Calculated properties

At the LAK on r²SCAN geometries level, an H atom (of a hydroxyl; nearest O at 0.965 and 2.63 Å; its O has Zn at 2.03 Å (which has 4 O), Zn at 2.07 Å (4 O), In at 2.33 Å (6 O)) at interstitial H (charge +1; as a hydroxyl; nearest metals Zn at 2.6 Å, Zn at 2.6 Å, Zn at 2.7 Å, In at 2.9 Å and Ga at 3.1 Å) in amorphous InGaZnO4 (cooled at 270 K/ps) (remark: such values missed their lab check, which had only other elements; a learned potential made the glass) shows a quadrupolar coupling C_Q(²H) of 0.307 MHz and a quadrupolar asymmetry parameter η$_Q$ of 0.04.